Simulation summary

According to hybrid DFT (HSE06), a missing Al atom in θ-aluminum(III) oxide (charge 0, spin 3/2, on the Al site with 4 O at a mean 1.77 Å, about C2 symmetry, nucleus: Al with 6 O at 1.86 to 2.03 Å, 4.35 Å from the atom with the most spin, mean of 2 alike) (remark: the ground state is unsure) has a quadrupole coupling eQVzz/h of ²⁷Al of -5.17 MHz, a field-gradient asymmetry η of 0.46, a net spin on the atom (in its Voronoi cell) of -0.003 electrons, a net s spin on the atom (in its PAW sphere) of -0.001 electrons and a net p spin on the atom (in its PAW sphere) of -0.002 electrons.
At the hybrid DFT (HSE06) level, As on Al's site in wurtzite AlN in P63mc (charge +1, spin 1/2, about Cs symmetry, nucleus: Al with 4 N at 1.87 to 1.91 Å, 1.91 Å from the atom with the most spin) (remark: this charge is never the stable one) shows a quadrupole coupling eQVzz/h of ²⁷Al of 4.41 MHz, a field-gradient asymmetry η of 0.66, a net spin on the atom (in its Voronoi cell) of 0.004 electrons, a net s spin on the atom (in its PAW sphere) of -0.001 electrons and a net d spin on the atom (in its PAW sphere) of 0.001 electrons.
At the DD-PBE0 on HSE06 geometries level, a complex of a C self-interstitial and Al at the Si position in 4H-carborundum in P6_3mc (4H polytype, charge 0, spin 1/2, on the quasi-cubic site of Si, about Cs symmetry, nucleus: Al with 5 C at 1.94 to 2.17 Å, part of the defect, 2.17 Å from the atom with the most spin) shows a quadrupole coupling eQVzz/h of ²⁷Al of 18.2 MHz and a net spin on the atom (in its Voronoi cell) of 0.000 electrons.
According to r²SCAN on HSE06 geometries, a complex of As at the Si position and Al at the Si position in alpha-quartz silicon(IV) oxide (charge +1, spin 1/2, about C1 symmetry, nucleus: Al with 4 O at 1.68 to 1.81 Å, part of the defect, 1.81 Å from the atom with the most spin) (remark: HSE06, which gave the structure, may spread the hole too far; the sign means little, as η is near 1) has a quadrupole coupling eQVzz/h of ²⁷Al of -10.1 MHz.